formula & system & functional & remark & removal energy at the easiest site found, with any ligands taken from the surface [eV] \\
\hline
rearranged amorphous SiO2 surface with free OH at an adsorbed HCl coverage of 2.8 nm⁻² & removal of one surface atom as H2O(g), A = 1.45 nm² per surface cell & RPBE//r²SCAN+rVV10 & not checked against measurements; a rebuilt layer, which a real surface needn't reach; an upper bound; one patch of a glass that a learned potential made & 0.33 \\
HBr-adsorbed a-InGaZnO4 (6.0 HBr/nm², initially bare surface) & removal of one surface atom as H2O(g), A = 1.16 nm² per surface cell & RPBE//r²SCAN+rVV10 & not checked against measurements; a rebuilt layer, which a real surface needn't reach; an upper bound; one patch of a glass that a learned potential made & 0.27 \\
4H-SiC(000-1) with one H on each top C atom, after adsorbing 1.0 HCl per nm² & removal of one surface atom as SiCl(g), A = 0.98 nm² per surface cell & r²SCAN+rVV10 & not checked against measurements; a rebuilt layer, which a real surface needn't reach; an upper bound; on the hexagonally stacked one of this polytype's two terraces & 8.90 \\
SrO-terminated tetragonal SrTiO3(001), initially clean, with 5.0 HBr nm⁻² adsorbed & removal of one surface atom as H2O(g), A = 1.21 nm² per surface cell & rev-vdW-DF2//r²SCAN+rVV10 & not checked against measurements; a rebuilt layer, which a real surface needn't reach; an upper bound & 1.78 \\
initially unpassivated aluminum (100) surface with bromine adsorbed to an areal density of 6.3 atoms/nm² & removal of one surface atom as AlBr(g), A = 1.27 nm² per surface cell & rev-vdW-DF2//r²SCAN+rVV10 & not checked against measurements; a rebuilt layer, which a real surface needn't reach; an upper bound & 2.00 \\
initially bare Nb(110), after adsorbing 9.8 O per nm² & removal of one surface atom as Nb(g), 0.92 nm² cell & r²SCAN+rVV10 & not checked against measurements; an upper bound & 6.56 \\
bare HfN(100) following fluorine adsorption, 14.7 × 10¹⁴ cm⁻² F added & removal of one surface atom as HfF4(g), A = 0.81 nm² per surface cell & RPBE//r²SCAN+rVV10 & not checked against measurements; a rebuilt layer, which a real surface needn't reach; an upper bound; r2SCAN+rVV10's magnetism here may be an artefact & 0.53 \\
Ge(111)-H surface (one H on each top Ge atom) at an adsorbed HCl coverage of 3.2 per nm² & removal of one surface atom as GeCl2(g), A = 1.25 nm² per surface cell & rev-vdW-DF2//r²SCAN+rVV10 & not checked against measurements; a rebuilt layer, which a real surface needn't reach; an upper bound & 2.54 \\